DFT results

Compound	Case	Functional	Result
first intermediate in the aqueous cleavage of the Si-O bond of Si(CH3)(OH)2-OSiH3 (a cluster model of a low-k organosilicate) by HF with acetic acid	3 further explicit waters, etchant at 1 mol/L, its parts already together, associative path; at this point: adduct	ωB97M-V/SMD//B3LYP-D4	Si-O Wiberg bond order (bond to the leaving group) 0.54; intrinsic atomic orbital charge on the central Si 1.81 e; intrinsic atomic orbital charge on the leaving O -1.02 e; Si-F Wiberg bond order (new bond) 0.36
the transition state in the aqueous cleavage of the Si-O bond of Si(CH3)3-OSi(OH)3 (a cluster model of a silylated oxide or low-k film) by water (helped by acetic acid)	3 further explicit waters, etchant at 1 mol/L, direct path with no adduct; at this point: Si-O forms, Si-O breaks and H transfer	ωB97M-V/SMD//B3LYP-D4	Si-O Wiberg bond order (bond to the leaving group) 0.37; intrinsic atomic orbital charge on the central Si 1.49 e; intrinsic atomic orbital charge on the leaving O -0.90 e; Si-O Wiberg bond order (forming bond) 0.32
second intermediate in the aqueous cleavage of the Si-O bond of Si(CH=CH2)(OH)2-OSiH3 (a cluster model of a low-k film or a silane's monolayer) by HF with H3O⁺	3 further explicit waters, etchant at 1 mol/L, its parts already together, associative path; at this point: adduct	ωB97M-V/SMD//B3LYP-D4	Si-O Wiberg bond order (bond to the leaving group) 0.35; intrinsic atomic orbital charge on the central Si 1.81 e; intrinsic atomic orbital charge on the leaving O -0.85 e; Si-F Wiberg bond order (new bond) 0.52
fourth transition state in the aqueous cleavage of the Si-O bond of Si(OSiH3)F2-OSiH3 (a cluster model of SiO2) by NH3	3 further explicit waters, etchant at 1 mol/L, associative path; at this point: Si-O breaks	ωB97M-V/SMD//B3LYP-D4	Si-O Wiberg bond order (bond to the leaving group) 0.07; intrinsic atomic orbital charge on the central Si 1.94 e; intrinsic atomic orbital charge on the leaving O -0.91 e
third transition state in the aqueous cleavage of the Si-O bond of Si(OH)3-OAl(OH)3⁻ (a cluster model of a silicate of Al) by water (helped by H3PO4)	3 further explicit waters, etchant at 1 mol/L, associative path; at this point: Si-O breaks	ωB97M-V/SMD//B3LYP-D4	Si-O Wiberg bond order (bond to the leaving group) 0.23; intrinsic atomic orbital charge on the central Si 1.90 e; intrinsic atomic orbital charge on the leaving O -0.91 e
solute SiH2(OH)-OSiH3 in liquid H2O	prior to attack on the bond marked by the dash	ωB97M-V/SMD//B3LYP-D4	Si-O Wiberg bond order (bond to the leaving group) 0.73; intrinsic atomic orbital charge on the central Si 1.41 e; intrinsic atomic orbital charge on the leaving O -1.02 e; HOMO energy -10.910 eV; LUMO energy (may be a diffuse state) 0.917 eV
fourth transition state in the aqueous cleavage of the Si-O bond of Si(OH)F2-OSi(OH)3 (a cluster model of SiO2) by water	3 further explicit waters, in pure water, associative path; at this point: Si-O breaks	ωB97M-V/SMD//B3LYP-D4	Si-O Wiberg bond order (bond to the leaving group) 0.21; intrinsic atomic orbital charge on the central Si 2.01 e; intrinsic atomic orbital charge on the leaving O -0.88 e
second intermediate in the aqueous cleavage of the Si-O bond of Si(OSiH3)(OH)2-OSiH3 (a cluster model of SiO2) by acetic acid	3 further explicit waters, etchant at 1 mol/L, associative path; at this point: adduct	ωB97M-V/SMD//B3LYP-D4	Si-O Wiberg bond order (bond to the leaving group) 0.41; intrinsic atomic orbital charge on the central Si 1.87 e; intrinsic atomic orbital charge on the leaving O -0.85 e
first intermediate in the aqueous cleavage of the Si-O bond of Si(OPO(OH)2)(OSiH3)2-OSiH3 (a cluster model of SiO2) by water	3 further explicit waters, in pure water, associative path; at this point: adduct	ωB97M-V/SMD//B3LYP-D4	Si-O Wiberg bond order (bond to the leaving group) 0.58; intrinsic atomic orbital charge on the central Si 1.88 e; intrinsic atomic orbital charge on the leaving O -1.00 e
the intermediate in the aqueous cleavage of the Si-O bond of Si(OH)-O at a corner of the prism Si6O9, on the edge between its two triangles, whose other corners bear H (a cluster model of SiO2) by OH⁻	3 further explicit waters, etchant at 1 mol/L, associative path; at this point: adduct	ωB97M-V/SMD//B3LYP-D4	Si-O Wiberg bond order (bond to the leaving group) 0.62; intrinsic atomic orbital charge on the central Si 1.86 e; intrinsic atomic orbital charge on the leaving O -1.01 e
the second intermediate in the aqueous cleavage of the Si-O bond of SiF3-OPO(OH)2 (a cluster model of phosphosilicate glass) by HF	3 further explicit waters, etchant at 1 mol/L, associative path; at this point: adduct	ωB97M-V/SMD//B3LYP-D4	Si-O Wiberg bond order (bond to the leaving group) 0.47; intrinsic atomic orbital charge on the central Si 1.99 e; intrinsic atomic orbital charge on the leaving O -0.96 e
aqueous Si(OH)2-O in the ring Si(OH)2O(SiH2O)2	prior to attack on the bond marked by the dash	ωB97M-V/SMD//B3LYP-D4	Si-O Wiberg bond order (bond to the leaving group) 0.71; intrinsic atomic orbital charge on the central Si 1.96 e; intrinsic atomic orbital charge on the leaving O -1.02 e; HOMO energy -10.869 eV; LUMO energy (may be a diffuse state) 0.649 eV
second transition state for Si–O bond breaking in aqueous SiO2 etching by H2O with the aid of HF (cluster model SiF3-OSi(OH)3)	3 further explicit waters, etchant at 1 mol/L, associative path; at this point: 2 H transfers	ωB97M-V/SMD//B3LYP-D4	Si-O Wiberg bond order (bond to the leaving group) 0.67; intrinsic atomic orbital charge on the central Si 2.02 e; intrinsic atomic orbital charge on the leaving O -1.02 e
fifth transition state in the aqueous cleavage of the Si-O bond of SiF3-OGe(OH)3 (a cluster model of SiGe's oxide) by HF	3 further explicit waters, etchant at 1 mol/L, associative path; at this point: Si-O breaks	ωB97M-V/SMD//B3LYP-D4	Si-O Wiberg bond order (bond to the leaving group) 0.09; intrinsic atomic orbital charge on the central Si 2.03 e; intrinsic atomic orbital charge on the leaving O -0.83 e
second intermediate in the aqueous cleavage of the Si-O bond of Si(OH)3-OSi(OH)3 (a cluster model of SiO2) by water (helped by acetic acid)	3 further explicit waters, etchant at 1 mol/L, associative path; at this point: adduct	ωB97M-V/SMD//B3LYP-D4	Si-O Wiberg bond order (bond to the leaving group) 0.32; intrinsic atomic orbital charge on the central Si 1.89 e; intrinsic atomic orbital charge on the leaving O -0.85 e
third transition state in the aqueous cleavage of the Si-O bond of SiF3-OSi(OH)3 (a cluster model of SiO2) by F⁻ with NH4⁺	3 further explicit waters, etchant at 1 mol/L, its parts already together, associative path; at this point: 2 H transfers	ωB97M-V/SMD//B3LYP-D4	Si-O Wiberg bond order (bond to the leaving group) 0.48; intrinsic atomic orbital charge on the central Si 1.95 e; intrinsic atomic orbital charge on the leaving O -1.00 e
intermediate in the aqueous cleavage of the Si-O bond of Si(OH)3-OSiF3 (a cluster model of SiO2) by acid hydrolysis with H3O⁺	3 further explicit waters, etchant at 1 mol/L, associative path; at this point: adduct	ωB97M-V/SMD//B3LYP-D4	Si-O Wiberg bond order (bond to the leaving group) 0.55; intrinsic atomic orbital charge on the central Si 1.91 e; intrinsic atomic orbital charge on the leaving O -1.03 e
third transition state in the aqueous cleavage of the Si-O bond of Si(OH)-O at a corner of the prism Si6O9, on the edge between its two triangles, whose other corners bear H (a cluster model of SiO2) by acid hydrolysis with H3O⁺	3 further explicit waters, etchant at 1 mol/L, associative path; at this point: Si-O breaks and H transfer	ωB97M-V/SMD//B3LYP-D4	Si-O Wiberg bond order (bond to the leaving group) 0.21; intrinsic atomic orbital charge on the central Si 1.92 e; intrinsic atomic orbital charge on the leaving O -0.86 e
second intermediate in the aqueous cleavage of the Si-O bond of SiF3-OSiF3 (a cluster model of SiO2) by HF with H3O⁺	3 further explicit waters, etchant at 1 mol/L, its parts already together, associative path; at this point: adduct	ωB97M-V/SMD//B3LYP-D4	Si-O Wiberg bond order (bond to the leaving group) 0.54; intrinsic atomic orbital charge on the central Si 2.00 e; intrinsic atomic orbital charge on the leaving O -1.03 e
second transition state in the aqueous cleavage of the Si-O bond of Si(OH)3-OSiH3 (a cluster model of SiO2) by water (helped by NH4⁺)	3 further explicit waters, etchant at 1 mol/L, associative path; at this point: H transfer	ωB97M-V/SMD//B3LYP-D4	Si-O Wiberg bond order (bond to the leaving group) 0.42; intrinsic atomic orbital charge on the central Si 1.87 e; intrinsic atomic orbital charge on the leaving O -0.91 e
third transition state in the aqueous cleavage of the Si-O bond of Si(OSiH3)2F-OSiH3 (a cluster model of SiO2) by F⁻	3 further explicit waters, etchant at 1 mol/L, associative path; at this point: 3 H transfers	ωB97M-V/SMD//B3LYP-D4	Si-O Wiberg bond order (bond to the leaving group) 0.46; intrinsic atomic orbital charge on the central Si 1.86 e; intrinsic atomic orbital charge on the leaving O -0.97 e
fourth intermediate in the aqueous cleavage of the Si-O bond of Si(NH2)3-OSiH3 (a cluster model of silicon oxynitride) by acid hydrolysis with H3O⁺	3 further explicit waters, etchant at 1 mol/L, associative path; at this point: adduct	ωB97M-V/SMD//B3LYP-D4	Si-O Wiberg bond order (bond to the leaving group) 0.36; intrinsic atomic orbital charge on the central Si 1.76 e; intrinsic atomic orbital charge on the leaving O -0.84 e
the intermediate in the aqueous cleavage of the Si-O bond of Si(OH)2F-OSiH3 (a cluster model of SiO2) by OH⁻	1 further explicit water, etchant at 1 mol/L, associative path; at this point: adduct	ωB97M-V/SMD//B3LYP-D4	Si-O Wiberg bond order (bond to the leaving group) 0.52; intrinsic atomic orbital charge on the central Si 1.90 e; intrinsic atomic orbital charge on the leaving O -1.02 e
the first transition state in the aqueous cleavage of the Si-O bond of Si(OH)2(O⁻)-OSiH3 (a cluster model of SiO2 in an alkali) by HF	3 further explicit waters, etchant at 1 mol/L, associative path; at this point: Si-F forms	ωB97M-V/SMD//B3LYP-D4	Si-O Wiberg bond order (bond to the leaving group) 0.62; intrinsic atomic orbital charge on the central Si 1.90 e; intrinsic atomic orbital charge on the leaving O -1.04 e; Si-F Wiberg bond order (forming bond) 0.23